PBEsol run on Ga3AlN4 (space group P-43m), +1.6% biaxial strain in the (001) plane (remark: without LO-TO splitting) finished: highest zone-center phonon = 682 cm⁻¹
vdW-DF3-opt2 run on CsNaMgSe2 (space group I-4m2) finished: hole mass (harmonic mean over directions) = 1.335 m_e
optPBE-vdW run on Ga2Al3O8 (space group No. 12) finished: volume = 10 Å³ per atom
SCAN+rVV10 run on CdHfN2 (space group No. 156) finished: formation energy = -1.0 eV per atom
HSE06+D3 run on xenon(II) fluoride (space group No. 139), at a pressure of 2 GPa finished: change in volume = -14.20 %
r2SCAN run on Cs3NaMoWO8 (space group No. 156), -1% biaxial strain parallel to (0001) finished: theoretical smallest direct gap = 5.115 eV
r2SCAN run on ZnPb3S3Se (space group No. 160) finished: hole mass (harmonic mean over directions) = 0.204 m_e
LDA run on ScTaN2 (space group No. 194) finished: density of states within about 0.2 eV of the Fermi level = 0.025 states/eV per atom
HSE06 run on Ba3La4O9 (space group No. 155) finished: theoretical smallest direct gap = 4.390 eV
PBEsol run on NaGaGe (space group No. 194) finished: shear modulus (Hill average) = 23.97 GPa, Young's modulus (Hill average) = 58.63 GPa, elastic constant C11 = 134.7 GPa, elastic constant C12 = 38.31 GPa, elastic constant C13 = 6.46 GPa
r²SCAN+SOC run on CsHgBiF6 (space group No. 149) (remark: doubtful) finished: hole mass (harmonic mean over directions) = 5.463 m_e
HSE06+D3 run on NaLiH6PtO6 (space group No. 143) finished: density = 4.505 g/cm³, mean distance to the nearest neighbour = 1.207 Å, lattice constant a = 5.549 Å, lattice constant c = 4.520 Å, mean distance from Li to its 6 nearest neighbours = 2.195 Å, mean distance from Na to its 6 nearest neighbours = 2.294 Å